When the (110) surface of FrInO2 (I-42d) (6.7 Å film) is calculated with DFT-PBEsol, the ionisation energy is 4.47 eV. When a (110)-oriented K2HgTe2 surface (C2/m) (thickness t = 14.6 Å) is calculated with HISS, the ionisation energy is 4.06 eV. When a 2D sheet of SnZnTe2 (P63mc) (number of layers: 2) is calculated with r2SCAN+D3(BJ) (remark: doubtful), the ionisation energy is 5.89 eV. We ran DFT-r2SCAN on a (11-20)-oriented BaV2CoO8 surface (P-3) (thickness t = 7.7 Å) and found that its ionisation energy is 6.79 eV. We ran r2SCAN+D3(BJ) on O substituting for F (site 2 of 6) in a sheet of ZnBi2F12 (2.78% O) and found that its ionisation energy is 10.24 eV. When a (110)-oriented Tl2Cu2SnSe4 surface (Fmm2) (thickness t = 12.0 Å) is calculated with SOGGA, the ionisation energy is 5.08 eV. We ran HSE06+D3(BJ) on a 2D sheet of SbTeCl (P3m1) (1-layer slab) (remark: doubtful) and found that its ionisation energy is 7.19 eV. When the (010) surface of ScNbCo2Sb2 (Pmn21) (8.4 Å film) is calculated with DFT-HSE06, the ionisation energy is 4.49 eV. We ran HSEsol on the (010) surface of CsNa2H3 (Immm) (9.5 Å film) and found that its ionisation energy is 4.55 eV. When a (001)-oriented Cu2ZrSSeTe surface (C2/m) (thickness t = 7.0 Å) is calculated with DFT-HSE06, the ionisation energy is 4.63 eV. When a 2D sheet of SbInSeTe2 (R3m) (1-layer slab) is calculated with r2SCAN+D3(BJ) (remark: doubtful), the ionisation energy is 4.96 eV. We ran rev-vdW-DF2 on a (100)-oriented La2STe2 surface (Cmc21) (thickness t = 9.0 Å) and found that its ionisation energy is 4.58 eV.